Simulation summary

HSE06 ΔSCF on r2SCAN+rVV10 geometries run on clean (-111) face of HfO2 in the monoclinic phase, surface Hf atom (bonded to 6 O, and to F of the adsorbate; 1.2 Å below the adsorbate-free surface's top heavy atom) beside reacted hexafluoroacetylacetone (enol) (split into C5HF6O2 (on Hf) and H (on O)), coverage = 0.76/nm2 (remark: its lab check passed, but had no case like this; other products may be lower; less sure for a transition metal in a compound) finished: core-level Hf 4f7/2 binding-energy shift (relative to the substrate's own line) = 0.31 eV